Calculated properties

crystal	system	theory	remark	result
β-Si3N4(0001) with 6.0 NH2 and 6.0 NH per nm²	etch step (*N)2(*NH)Si(NH2) + HI(g) → (*N)2(*NH)SiI + NH3(g) (HI replacing NH2), 1.50 nm² cell	transition-state theory on ωB97M-V//r²SCAN+rVV10 with a CCSD(T) cluster correction	r2SCAN+rVV10 missed its lab check on barriers; a higher saddle may lie on the way; the saddle covers only a later part of the step; the saddle may be that of another motion	log10 of the rate of crossing the barrier in s⁻¹ (from the gas at 1 Torr, per free site, 25 °C) -15.9; log10 of the rate of crossing the barrier in s⁻¹ (from the gas at 1 Torr, per free site, 250 °C) -7.7; log10 of the rate of crossing the barrier in s⁻¹ (from the gas at 1 Torr, per free site, 600 °C) -3.3; log10 of the rate constant of crossing the barrier in s⁻¹ (from the start of the path, 25 °C) -20.4; log10 of the rate constant of crossing the barrier in s⁻¹ (from the start of the path, 250 °C) -5.7; log10 of the rate constant of crossing the barrier in s⁻¹ (from the start of the path, 600 °C) 2.2
Si0.5Ge0.5(100)-(2×1):Cl (one Cl per dimer atom)	etch step (*Ge)(*Si)(*SiCl)GeCl + HCl(g) → (*Ge)(*Si)GeCl2 + *SiHCl (HCl breaking the Ge-Si dimer bond), at the Ge that starts bonded to Cl at 2.16, Si at 2.41, Si at 2.47 and Ge at 2.44 Å, whose 2.47 Å bond breaks, 1.22 nm² cell	transition-state theory on HSE06-D3(BJ)//r²SCAN+rVV10 with a ωB97M-V cluster correction	r2SCAN+rVV10 missed its lab check on barriers; a lower path may exist; one random arrangement of the alloy	log10 of the rate of crossing the barrier in s⁻¹ (from the gas at 1 Torr, per free site, 25 °C) -30.0; log10 of the rate of crossing the barrier in s⁻¹ (from the gas at 1 Torr, per free site, 250 °C) -15.8; log10 of the rate of crossing the barrier in s⁻¹ (from the gas at 1 Torr, per free site, 600 °C) -8.1; log10 of the rate constant of crossing the barrier in s⁻¹ (from the adsorbed state, 25 °C) -23.3
α-cristobalite SiO2(101) with 4.9 single silanols per nm²	reaction O-GaEt2* + NH3 → O-GaEt(NH2)* + C2H6 (co-reactant's ligand exchange; following O-H* + GaEt3 → O-GaEt2* + C2H6; the grafted Ga is bonded to one O and one OH of the surface), 1.63 nm² cell	transition-state theory on ωB97M-V//r²SCAN+rVV10 with a CCSD(T) cluster correction	r2SCAN+rVV10 missed its lab check on barriers	log10 of the rate of crossing the barrier in s⁻¹ (from the gas at 1 Torr, per free site, 200 °C) -2.5; log10 of the rate of crossing the barrier in s⁻¹ (from the gas at 1 Torr, per free site, 300 °C) -1.7; log10 of the rate of crossing the barrier in s⁻¹ (from the gas at 1 Torr, per free site, 400 °C) -1.2; log10 of the rate constant of crossing the barrier in s⁻¹ (from the adsorbed state, 100 °C) -5.4; log10 of the rate constant of crossing the barrier in s⁻¹ (from the adsorbed state, 200 °C) -1.8; log10 of the rate constant of crossing the barrier in s⁻¹ (from the adsorbed state, 300 °C) 0.6
Si(100)-(2×1):H, one H per surface dimer atom	reaction Si-H* + Si(nPr)Cl3 → Si-Si(nPr)Cl2* + HCl (ligand exchange on a hydrogen-ended surface), 1.18 nm² surface cell	transition-state theory on ωB97M-V//r²SCAN+rVV10 with a CCSD(T) cluster correction	not checked against measurements; another reaction may be faster	log10 of the rate of crossing the barrier in s⁻¹ (from the gas at 1 Torr, per free site, 100 °C) -21.5; log10 of the rate of crossing the barrier in s⁻¹ (from the gas at 1 Torr, per free site, 200 °C) -16.9; log10 of the rate of crossing the barrier in s⁻¹ (from the gas at 1 Torr, per free site, 300 °C) -13.9; log10 of the rate of crossing the barrier in s⁻¹ (from the gas at 1 Torr, per free site, 400 °C) -11.8; log10 of the rate constant of crossing the barrier in s⁻¹ (from the adsorbed state, 100 °C) -14.3; log10 of the rate constant of crossing the barrier in s⁻¹ (from the adsorbed state, 200 °C) -8.7
fluorinated monoclinic HfO2(-111), with 18.3 F per nm²	ligand transfer F* + AlH(CH3)2 → H* + AlF(CH3)2, which hands H to a top Hf atom (originally bonded to 5 F and 3 O), 1.31 nm² cell	transition-state theory on rev-vdW-DF2//r²SCAN+rVV10	r2SCAN+rVV10 missed its lab check on barriers; a lower path may exist; other bonds change too; the products lie above the transition state; the starting site has a lower form; the surface is metastable, as it has a lower form	log10 of the rate of crossing the barrier in s⁻¹ (from the gas at 1 Torr, per free site, 350 °C) 2.8; log10 of the rate constant of crossing the barrier in s⁻¹ (from the adsorbed state, 150 °C) 0.6; log10 of the rate constant of crossing the barrier in s⁻¹ (from the adsorbed state, 250 °C) 3.0; log10 of the rate constant of crossing the barrier in s⁻¹ (from the adsorbed state, 350 °C) 4.5
H-terminated Si(001)-(2×1) except at the reaction site	reaction SiH2Cl2(g) → SiH2Cl* + Cl* (dissociative adsorption; SiH2Cl goes to the Si atom and Cl to the Ga atom) at the two atoms of one dimer (bare Si and bare Ga), 2.36 nm² surface cell	transition-state theory on HSE06-D3(BJ)//r²SCAN+rVV10	r2SCAN+rVV10 missed its lab check on barriers	log10 of the rate of crossing the barrier in s⁻¹ (from the gas at 1 Torr, per free site, 400 °C) 1.9; log10 of the rate of crossing the barrier in s⁻¹ (from the gas at 1 Torr, per free site, 600 °C) 1.9; log10 of the rate of crossing the barrier in s⁻¹ (from the gas at 1 Torr, per free site, 800 °C) 1.9; log10 of the rate of crossing the barrier in s⁻¹ (from the gas at 1 Torr, per free site, 1000 °C) 2.0; log10 of the rate constant of crossing the barrier in s⁻¹ (from the adsorbed state, 400 °C) 8.8; log10 of the rate constant of crossing the barrier in s⁻¹ (from the adsorbed state, 600 °C) 9.6
hydroxylated α-Al2O3(0001), with 15.3 bridging OH per nm²	reaction (O)2AlMe* + H2O → (O)2Al(OH)* + CH4 (co-reactant's ligand exchange; following O-H* + AlMe3 → O-AlMe2* + CH4 and then O-H* + O-AlMe2* → (O)2AlMe* + CH4; the grafted Al is bonded to one Al, two O and one OH of the surface), 1.37 nm² cell	transition-state theory on r²SCAN+rVV10	this method missed its lab check on barriers; a higher saddle may lie on the way	log10 of the rate of crossing the barrier in s⁻¹ (from the gas at 1 Torr, per free site, 100 °C) -4.9; log10 of the rate of crossing the barrier in s⁻¹ (from the gas at 1 Torr, per free site, 200 °C) -3.5; log10 of the rate of crossing the barrier in s⁻¹ (from the gas at 1 Torr, per free site, 300 °C) -2.6; log10 of the rate of crossing the barrier in s⁻¹ (from the gas at 1 Torr, per free site, 400 °C) -2.0; log10 of the rate constant of crossing the barrier in s⁻¹ (from the adsorbed state, 100 °C) -3.1; log10 of the rate constant of crossing the barrier in s⁻¹ (from the adsorbed state, 200 °C) 0.0
H-precovered 4H-SiC(000-1) surface with bilayer steps, bare only where the reaction needs open sites	reaction N2(g) → N2* (addition to dangling bonds; one N atom bonds to each site) at an atom of a step's edge and the lower terrace's nearest (bare Si and bare C), 2.62 nm² surface cell	transition-state theory on HSE06-D3(BJ)//r²SCAN+rVV10	r2SCAN+rVV10 missed its lab check on barriers; a barrierless path may exist	log10 of the rate of crossing the barrier in s⁻¹ (from the gas at 1 Torr, per free site, 1100 °C) 4.7
α-AlF3(01-12) with one added AlF3 unit	ligand transfer F* + SiBr4 → Br* + SiFBr3, which hands Br to the added Al atom (originally bonded to 5 F), 1.92 nm² cell	transition-state theory on HSE06-D3(BJ)//r²SCAN+rVV10	r2SCAN+rVV10 missed its lab check on barriers; a higher saddle may lie on the way; a lower path may exist; the barrier may be largely the molecule's release from another site	log10 of the rate of crossing the barrier in s⁻¹ (from the gas at 1 Torr, per free site, 150 °C) -7.5; log10 of the rate of crossing the barrier in s⁻¹ (from the gas at 1 Torr, per free site, 250 °C) -5.9; log10 of the rate of crossing the barrier in s⁻¹ (from the gas at 1 Torr, per free site, 350 °C) -4.7; log10 of the rate constant of crossing the barrier in s⁻¹ (from the adsorbed state, 150 °C) -3.9; log10 of the rate constant of crossing the barrier in s⁻¹ (from the adsorbed state, 250 °C) -0.7; log10 of the rate constant of crossing the barrier in s⁻¹ (from the adsorbed state, 350 °C) 1.5
fluorinated anatase TiO2(001), with 4.7 terminal F per nm²	etch step HF(g) → F (on 1 Ti) + H (on 1 O) (HF splitting its H-F bond, starting over Ti and O), 1.28 nm² surface cell	transition-state theory on RPBE//r²SCAN+rVV10	not checked against measurements	log10 of the rate of crossing the barrier in s⁻¹ (from the gas at 1 Torr, per free site, 250 °C) -0.4; log10 of the rate of crossing the barrier in s⁻¹ (from the gas at 1 Torr, per free site, 600 °C) 1.0
Ge(100)-(2×1):H with one H per dimer atom	etch step (*Ge)2(*GeH)GeH + H2(g) → (*Ge)(*GeH)GeH2 + *GeH (H2 breaking the Ge-Ge back bond), 1.28 nm² surface cell	transition-state theory on rev-vdW-DF2//r²SCAN+rVV10	r2SCAN+rVV10 missed its lab check on barriers	log10 of the rate of crossing the barrier in s⁻¹ (from the gas at 1 Torr, per free site, 25 °C) -31.4; log10 of the rate of crossing the barrier in s⁻¹ (from the gas at 1 Torr, per free site, 250 °C) -15.6; log10 of the rate of crossing the barrier in s⁻¹ (from the gas at 1 Torr, per free site, 600 °C) -7.1
clean AlN (11-20)	reaction NH3(g) → NH2* + H* (dissociative adsorption; NH2 goes to the Al atom and H to the N atom) at two bonded surface atoms (bare Al and bare N), 1.07 nm² surface cell	transition-state theory on r²SCAN+rVV10	this method missed its lab check on barriers	log10 of the rate of crossing the barrier in s⁻¹ (from the gas at 1 Torr, per free site, 1600 °C) 4.7; log10 of the rate constant of crossing the barrier in s⁻¹ (from the adsorbed state, 1100 °C) 9.1; log10 of the rate constant of crossing the barrier in s⁻¹ (from the adsorbed state, 1350 °C) 9.8; log10 of the rate constant of crossing the barrier in s⁻¹ (from the adsorbed state, 1600 °C) 10.3